Calculated properties

Crystal, Space group, System, Functional, Remark, Net spin moment of the cell [μB], Largest spin moment on one atom [μB]
rhombohedral strontium scandium oxide (Sr₃Sc₄O₉), R3, "Sn incorporated on the Sc sublattice (site 2 of 4), site fraction 1/8", r2SCAN+D3(BJ), "doubtful: the moment doesn't fit the electron count, so bands are partly filled on this k-mesh", 0.875, 0.160
monoclinic K₂S₂O₅, P2₁/m, "H incorporated on the O sublattice (site 1 of 3), site fraction 1/20", r2SCAN meta-GGA, -, 1, 0.169
tetragonal potassium calcium cadmium antimonide (K₂CaCdSb₂), P-4m2, "Bi incorporated on the Cd sublattice, site fraction 1/4", AM05, "doubtful: the moment doesn't fit the electron count, so bands are partly filled on this k-mesh", 0.704, 0.123
TlGeSbBr6, P312, "neutral Br vacancy, 27-atom cell", GGA-PBEsol, -, 1, 0.348
orthorhombic KSrNb₂O₆F, Immm, "neutral O vacancy (site 2 of 4), periodic cell with 44 atoms", r2SCAN+rVV10, "doubtful: the moment doesn't fit the electron count, so bands are partly filled on this k-mesh", 1.778, 0.168
hexagonal aluminum monoselenide (AlSe), P6₃mc, "As incorporated on the Se sublattice (site 4 of 4), site fraction 1/24", rVV10, doubtful, 0.124, 0.024
tetragonal CdHg₂SeTe₂, I-4m2, "Sb incorporated on the Te sublattice, site fraction 1/10", GGA-PBEsol, doubtful, 0.356, 0.047
hexagonal YHBrI, P-6m2, "Hf incorporated on the Y sublattice (site 2 of 2), site fraction 1/8", r2SCAN+rVV10, -, 1, 0.289
tetragonal calcium hafnium vanadium oxide (CaHfV₂O₈), I-4m2, "neutral vanadium vacancy (site 1 of 2), periodic cell with 36 atoms", TASK, -, 3, 0.813
monoclinic Pb₂Ti₄O₉F₂, C2/m, "neutral Ti vacancy (next to 1 F and 5 O), periodic cell with 34 atoms", GGA-PBEsol, -, 0.014, 0.635
tetragonal red lead, -, "Rh incorporated on the Pb sublattice (6-fold site), site fraction 1/12", r2SCAN meta-GGA, -, 1, 0.532
Sn3Ge2S5Se5, P1, "P substituting for S (site 2 of 5), 1 in 10", rVV10, doubtful, 0.260, 0.083